Calculated properties

Crystal, System, Theory, Remark, r(Ca_attacked–O_leaving) [Å], Internuclear distance r between the target calcium and the molecule's hydrogen atom that attacks it [Å], Distance between the molecule's attacking and transferred hydrogen atoms [Å], Interatomic distance between the departing O and the migrating H [Å]
a-CaMgSi2O6, "reaction Ca-O + H2 → Ca-H + H-O of one molecule with one Ca-O bond, at one 2.31 Å bond picked for a low transition state, with the attacked Ca bonded to 6 O, and the leaving O to 1 Si and 2 Ca at angles of 108° and 132° to the bond, with the molecule beside it, before it reacts", r²SCAN+rVV10, a learned potential made the glass, 2.32, 2.91, 0.75, 2.03